{"formula": "Co2MnSi", "sg": "P4/mmm", "case": "neutral cobalt-site vacancy, Co-rich limit", "xc": "DFT (r2SCAN)", "defect formation energy without geometry optimisation [eV]": 2.21, "change in net magnetic moment [μB]": -3}
{"formula": "Ba8In8O19", "sg": "Cm", "case": "oxygen-site vacancy, site 4b, x/a = 0.22, y/b = 0.11, z/c = 0.26", "xc": "hybrid DFT (HSE06)", "remark": "further charges may be stable", "(2+/+) double donor level above the valence band [eV]": 0.37, "(2+/+) double donor level below the conduction band [eV]": 2.14, "(+/0) donor level above the valence band [eV]": 0.90, "donor ionization energy (+/0) [eV]": 1.61, "(0/2-) transition level above the valence band [eV]": 2.46, "(0/2-) transition level below the conduction band [eV]": 0.05}
{"formula": "Sr2ZnSbP", "sg": "P21/m", "case": "antimony antisite on the phosphorus site, at the defect's most favorable μ limit", "xc": "r²SCAN+rVV10 with HSE06 band edges", "formation energy at the VBM for charge state +2 [eV]": 1.80, "formation energy at the VBM for charge state +1 [eV]": 1.21, "formation energy at the VBM for charge state 0 [eV]": 0.82}
{"formula": "LiNbO3-type MgTiO3", "sg": "R3c", "case": "chlorine-on-oxygen substitution", "xc": "r²SCAN with HSE06 band edges", "remark": "further charges may be stable", "(+/0) donor level above the valence band [eV]": 4.27, "donor ionization energy (+/0) [eV]": 0.84}
{"formula": "wurtzite BeO", "sg": "P63mc", "case": "interstitial Li, in the growth that favours it most", "xc": "r²SCAN with HSE06 band edges", "remark": "further charges may be stable", "formation energy (EF = Eg/2) [eV]": 2.16}
{"formula": "Rh2O3(II)-type In2O3 (100)", "case": "outermost layer O, subsurface In, from the bulk band edges", "xc": "hybrid DFT (HSE06)", "VBM depth below vacuum [eV]": 6.96, "experiment": "In2O3 (Ia-3): ionisation energy = 8.15 eV"}
{"formula": "zircon-type HoAsO4", "case": "holmium-site vacancy", "xc": "r²SCAN with HSE06 band edges", "remark": "further charges may be stable; 4f levels left out", "(+/-) transition level above the valence band [eV]": 1.44, "(+/-) transition level below the conduction band [eV]": 4.63, "(2-/3-) triple acceptor level above the valence band [eV]": 2.45, "(2-/3-) triple acceptor level below the conduction band [eV]": 3.62}
{"formula": "ordered Mg0.75Hg0.25S (110)", "sg": "P-43m", "case": "outermost layer Mg2S2, subsurface MgHgS2, from the bulk band edges", "xc": "DFT (r2SCAN)", "VBM depth below vacuum [eV]": 6.43}
{"formula": "ScTi2Sn (001)", "sg": "Cmcm", "case": "outermost layer ScTi2Sn, subsurface ScTi2Sn", "xc": "DFT (r2SCAN)", "surface energy γ [J/m²]": 1.82}
{"formula": "Co2Ni (100)", "sg": "Cmcm", "case": "outermost layer a half layer of Ni, subsurface Co", "xc": "DFT (r2SCAN)", "isotropic surface stress f (tensile positive) [N/m]": 1.6}
{"formula": "K2Cu(CO3)2 (010)", "sg": "Fdd2", "case": "outermost layer O, subsurface O, a half layer of C and KO, from the bulk band edges", "xc": "hybrid DFT (HSE06)", "electron affinity χ [eV]": 3.57}
{"formula": "NiPt (112)", "sg": "I41/amd", "case": "outermost layer NiPt, subsurface NiPt", "xc": "DFT (r2SCAN)", "isotropic surface stress f (tensile positive) [N/m]": 2.9}
{"formula": "PtIn2 (100)", "sg": "Fm-3m", "case": "outermost layer a half layer of In, subsurface Pt", "xc": "DFT (r2SCAN)", "surface energy γ [J/m²]": 1.29}
{"formula": "Sr3NF3 (100)", "sg": "Pm-3m", "case": "outermost layer SrF2, subsurface Sr2NF, from the bulk band edges", "xc": "hybrid DFT (HSE06)", "electron affinity χ [eV]": 0.23}
{"formula": "ordered In0.5Al0.5P (112)", "sg": "P-4m2", "case": "outermost layer P, subsurface InAl", "xc": "DFT (r2SCAN)", "outward shift δz of outer P atoms with respect to mid-slab [angstrom]": 0.19}
{"formula": "Hf2Pd2InSb", "sg": "I-42d", "case": "(101) surface, ending in half a plane of Pd over HfSb, from the bulk band edges", "xc": "DFT (r2SCAN)", "VBM depth below vacuum [eV]": 4.16}